Simulation summary

Within HSE06+D3, ordered Hg<sub>0.5</sub>Zn<sub>0.5</sub>S in P-4m2, no. 115 is found to have a calculated E<sub>g</sub> of 1.6 eV.